formula; space group; case; lab value; method; remark; result
AlAs4GaIn2; Pm, monoclinic; +0.75% biaxial strain in the (010) plane; -; DFT-PBE; -; "lattice parameter a 6.947 Å; lattice parameter b 4.181 Å; unit-cell parameter c 7.353 Å; density ρ 4.867 g/cm^3; mean nearest-neighbour distance 2.539 Å; shortest center-to-vertex distance in the In coordination polyhedron 2.643 Å"
Zn2InN; Cmcm; -; -; DFT-PBE; -; "lattice parameter a 3.264 Å; lattice parameter b 22.46 Å; unit-cell parameter c 3.707 Å; density ρ 6.343 g/cm^3; mean nearest-neighbour distance 2.274 Å"
zinc blende ZnS; -; -; band gap = 3.6 eV (β, 0 K); HSE06@PBE; -; calculated energy band gap 3.2 eV
Hg2Mg2S3Se; P3m1, trigonal; -; -; SevenNet-l3i5 (machine-learned potential); without LO-TO splitting; highest optical phonon frequency at Γ 329 1/cm